First-principles data

* a single Cu adatom at a close-packed step, with Mn in every second site of its edge, of Cu(100): transition-state theory on RPBE with PBEsol's prefactor (remark: the same calculation in r2SCAN+rVV10 missed its lab check on barriers; the added element's arrangement is assumed) Γ_hop per path on the terrace at 25 °C 6400 s⁻¹, Γ_hop per path on the terrace at 100 °C 370000 s⁻¹, Γ_hop per path on the terrace at 250 °C 3.8e+07 s⁻¹, Γ_hop per path on the terrace at 400 °C 4.9e+08 s⁻¹
* Sb/Mo(110), single adatom at a close-packed step: transition-state theory on PBEsol with r2SCAN+rVV10's prefactor (remark: the same calculation in r2SCAN+rVV10 missed its lab check on barriers) Γ_hop per path on the terrace at 25 °C 130 s⁻¹, Γ_hop per path on the terrace at 100 °C 14000 s⁻¹, Γ_hop per path on the terrace at 250 °C 3.1e+06 s⁻¹, Γ_hop per path on the terrace at 400 °C 6e+07 s⁻¹